Simulation summary

Calculations on InMe3 adsorbed on bare tetragonal W2N(001), of the β-Mo2N type (coverage 0.68 per nm², reacted: split into InCH3 (on W) and 2 × CH3 (on W), 2 In-C bonds opened) with r2SCAN+rVV10 (remark: the surface is metastable, as it has a lower form) yield a non-local dispersion part of the adsorption energy of -0.64 eV.